Within r²SCAN+rVV10, rubidium bisulfide (RbSH) (No. 87) is found to have a magnetization M of 0.00 Bohr magnetons per atom.
Within r2SCAN, Ti5Sn4 (P63/mcm) (remark: the magnetic order is undecided) is found to have a magnetization M of 0.09 Bohr magnetons per atom.
ZrNbAl6 (No. 123) was studied in r²SCAN+rVV10, where its magnetization M equals 0.00 Bohr magnetons per atom.
Within r2SCAN, ZrPd2Cu (No. 59) is found to have a magnetization M of 0.00 Bohr magnetons per atom.
Ca8Fe5Al3O20 (P1) was studied in r²SCAN+U, where its magnetization M equals 0.00 Bohr magnetons per atom.
Co7Ir (Fm-3m) was studied in r2SCAN, where its magnetization M equals 1.78 Bohr magnetons per atom.
Within HSE06, BaSrMgWO6 (No. 129) is found to have a magnetization M of 0.00 Bohr magnetons per atom.
Within r2SCAN, Ta4VGe3 (No. 140) is found to have a magnetization M of 0.00 Bohr magnetons per atom.
Within r²SCAN+U, BiNi2ScO6 (No. 146) is found to have a magnetization M of 0.00 Bohr magnetons per atom.
Within r2SCAN, Cr2TaO6 (No. 136) is found to have a magnetization M of 0.56 Bohr magnetons per atom.
Within PBEsol, YRh2Ge2 (No. 139) is found to have a magnetization M of 0.00 Bohr magnetons per atom.
GeSi7 (No. 215) was studied in r²SCAN+rVV10, where its magnetization M equals 0.00 Bohr magnetons per atom.
Within r²SCAN+rVV10, Sc3GeS2 (No. 71) is found to have a magnetization M of 0.00 Bohr magnetons per atom.
Within r2SCAN, Zr3Al2 (No. 127) is found to have a magnetization M of 0.00 Bohr magnetons per atom.
RbBS2 (No. 167) was studied in r²SCAN+rVV10, where its magnetization M equals 0.00 Bohr magnetons per atom.
Lu31BiO32(O2)16 (No. 8) was studied in r2SCAN, where its magnetization M equals 0.00 Bohr magnetons per atom.
Within r2SCAN, Mg15PtHf8O32 (No. 1) is found to have a magnetization M of 0.00 Bohr magnetons per atom.
MgZr3Tc2 (Fd-3m) was studied in r2SCAN, where its magnetization M equals 0.00 Bohr magnetons per atom.
In31AlN32 (No. 221) was studied in r²SCANh, where its magnetization M equals 0.00 Bohr magnetons per atom.
SmCo2Si2 (No. 139) was studied in r2SCAN (remark: 4f moments left out), where its magnetization M equals 0.00 Bohr magnetons per atom.
calcium metaborate (CaB2O4) (No. 14) was studied in r2SCAN, where its magnetization M equals 0.00 Bohr magnetons per atom.
dipotassium chromate (K2CrO4) (No. 62) was studied in r²SCAN+rVV10, where its magnetization M equals 0.00 Bohr magnetons per atom.
Within HSE06, BaCrTeO6 (No. 5) is found to have a magnetization M of 0.00 Bohr magnetons per atom.
Gd3BiTa12O36 (No. 8) was studied in r2SCAN (remark: the magnetic order is undecided), where its magnetization M equals 0.13 Bohr magnetons per atom.
Within r²SCAN+rVV10, β-bismuth iron oxide (No. 62) is found to have a magnetization M of 0.00 Bohr magnetons per atom. As measured, BiFeO3 (perovskite) has a saturation moment per atom of 0.01 μB (in a saturating field, 5 K, weak ferromagnetism of canted antiferromagnet, epitaxial film, SQUID magnetometry).
perovskite TbVO3 (No. 62) was studied in r²SCAN+U (remark: 4f moments left out), where its magnetization M equals 0.00 Bohr magnetons per atom.
HfTi4Se10 (P-3m1) was studied in r²SCAN+rVV10, where its magnetization M equals 0.00 Bohr magnetons per atom.
Ba2Bi2O5 (P21/c) was studied in r²SCAN+rVV10, where its magnetization M equals 0.00 Bohr magnetons per atom.
Ti2NbPd (No. 225) was studied in r2SCAN (remark: the magnetic order is undecided), where its magnetization M equals 0.04 Bohr magnetons per atom.
Within r²SCAN+U, Ba24Mn7SbO40 (No. 44) (remark: the magnetic order is undecided) is found to have a magnetization M of 0.03 Bohr magnetons per atom.
SrCu4Si2 (No. 65) was studied in r2SCAN, where its magnetization M equals 0.00 Bohr magnetons per atom.
Within r2SCAN, dizirconium carbide (Zr2C) (No. 164) is found to have a magnetization M of 0.00 Bohr magnetons per atom.